{"compound": "BiSb2Te3", "space_group": "P-3m1", "method": "r²SCAN+D4", "bulk modulus [GPa]": 30}
{"compound": "CaGeMg3N4", "space_group": "Cm", "method": "DFT-r2SCAN", "volume [Å³/atom]": 12.8}